zinc-blende InP [F-43m], Be on In's site next to a vacancy of P, charge +2 by r2SCAN (remark: such values missed their lab check, which had only other elements; one k-point can split like atoms by about 0.3 eV) -> P 2p ΔBE (initial state, defective minus perfect crystal, 3-atom average at 5.6 Å from the defect center) 0.64 eV